Computed values

Calculations on LiAs3O8 (C2/m, No. 12) (-3% biaxial strain parallel to (001)) with evGW@r2SCAN yield a computed band gap of 5.4 eV.
Calculations on Mg2Ti2Ir2InAl (P-4m2) with GW (G0W0 from PBEsol) yield an onset of strong absorption (10 per μm) of 1.685 eV, a reflectance at 589 nm of 56.44 %, a refractive index at 589 nm of 6.137, an extinction coefficient at 589 nm of 2.326, a refractive index at 193 nm of 1.485 and an extinction coefficient at 193 nm of 2.418.
With r2SCAN+rVV10, we obtain for LaAgO3 (Pm-3m, No. 221) an energy of formation of -1.8 eV per atom.
Calculations on KLiNb2S6 (R3, No. 146) (+1% biaxial strain parallel to (10-10)) with MACE-MPA-0 (machine-learned potential) yield a volume of 26 Å³ per atom.
With rMS-RPBEl, we obtain for Ti7Bi (I4/mmm, No. 139) a computed band gap of 0.0 eV.
Calculations on Ba3GeO (Pm-3m, No. 221) with r2SCAN yield a bulk modulus of 42 GPa.
With r2SCAN+D3(BJ), we obtain for C12H16CdN2O8 (C2/m) (at 6 GPa) a lattice constant a of 13.29 Å, a lattice constant b of 6.077 Å, a lattice constant c of 8.391 Å, a density of 2.329 g/cm³, a mean distance to the nearest neighbour of 1.134 Å and a shortest distance from C to its first shell of neighbours of 1.075 Å.
With r2SCAN, we obtain for Sn2Hg2ZnSe5 (I-4m2, No. 119) a hole mass (harmonic mean over directions) of 1.792 m_e.
Calculations on W2N3 (P63/mmc) (at 1.5 GPa) with r2SCAN+D3(BJ) yield a change in volume of -1.489 %.
Calculations on SnZnO2 (P21/m, No. 11) with MACE-MPA-0+D3(BJ) (machine-learned potential) yield an energy of formation of -1.4 eV per atom.
With HISS, we obtain for NbReSTe3 (P3m1, No. 156) a density of states within about 0.2 eV of the Fermi level of 0.613 states/eV per atom.
With rVV10, we obtain for AgC2N3 (silver dicyanamide) (Cmcm, No. 63) (remark: doubtful) a hole mass (harmonic mean over directions) of 1.343 m_e.
Calculations on Ba3Pb5O8 (I4mm, No. 107) with HSE06 yield a mean electron mass of 0.82 electron masses.
With MACE-MPA-0 (machine-learned potential), we obtain for Ti2MoRh (Pm-3m, No. 221) a transverse speed of sound in a polycrystal of 2.853 km/s and an elastic Debye temperature of 384.7 K.
With r2SCAN, we obtain for Ag4Au5Zn (P2/m, No. 10) (-0.5% strain applied along the [100] axis) a volume of 17 Å³ per atom.
Calculations on CuCNSe (P63mc, No. 186) (with the lattice vectors of CuCNS) with TPSSh yield a computed smallest direct gap of 2.914 eV and a median energy of the optical transitions of 6.314 eV.